[GGA-PBEsol] Sr2NbO4 (space group I4/mmm), +2% uniaxial deformation along [110], cell otherwise fixed: DOS within ~0.2 eV of EF = 0.413 states/eV per atom, E(ε) − E(0) = 3.614 meV per atom, uniaxial stress (tension positive) = 3.910 GPa
[MACE-MPA-0 (machine-learned potential)] Ni2AuZn3 (space group P4/mmm), at the lattice parameters of Ni2AuCu3: lowest optical-branch frequency at the BZ center (negative for an imaginary mode) = 88.04 cm-1
[PET-OMat-S (machine-learned potential)] Li2GeN2 (space group I4/mmm): average volume per atom = 14.9 A^3/atom
[r²SCAN] AgCuBi (space group I4mm) (remark: doubtful: differences from other cells or methods may come from unequal k-meshes, smearings or other settings): lowest optical-branch frequency at the BZ center (negative for an imaginary mode) = 32.06 cm-1
[r²SCAN] tin niobate (space group C2/c), [100] axis strained uniaxially by -2.4%: first-shell O bond distance (max.) = 2.223 Å, mean lateral strain ε_lat = 0.621 %
[AM05] rubidium tetrachlorozincate (space group I4/mmm): lowest optical-branch frequency at the BZ center (negative for an imaginary mode) = 52.06 cm-1
[PET-OMat-S (machine-learned potential)] HfMo3Zr2C2N4 (space group Amm2): E_form = -0.76 eV/atom
[HSE06+D3(BJ)] ZrWS4 (space group Cm): lowest optical-branch frequency at the BZ center (negative for an imaginary mode) = 112.5 cm-1
[HSE06+D3(BJ)] ordered WSe1.5Te0.5 (space group P-6m2): lowest optical-branch frequency at the BZ center (negative for an imaginary mode) = 21.96 cm-1
[GFN1-xTB (tight binding)] GeSi2 (space group I-4m2), -3% biaxial strain in the (001) plane: E(ε) − E(0) = 16.67 meV per atom, ⟨σ∥⟩ (tension positive) = -4.051 GPa
[PET-OMAD-S (machine-learned potential)] alpha-alane (aluminum hydride): elastic modulus C44 = 14.18 GPa, polycrystalline Poisson's ratio ν (Hill average) = 0.240, aggregate compressional wave velocity VP = 6.359 km/s, speed of sound (shear waves, polycrystal) = 3.720 km/s, Debye temperature from elastic constants = 613.0 K
[PET-OMAD-S (machine-learned potential)] Mg2Al3InSe8 (space group R-3m): speed of sound (shear waves, polycrystal) = 2.351 km/s, Debye temperature from elastic constants = 276.0 K